TaC-gated stack of 2.5-nm-thick HfO2 on 0.5-nm-thick SiO2 whose oxygen plane hosts 3 C and whose second atomic plane hosts 2 N by VASP (PBE) → Vth 0.136 V, log₁₀ Jg -5.10 A/cm², channel charge Qch/q 9.23 10¹²/cm², effective workfunction 4.34 eV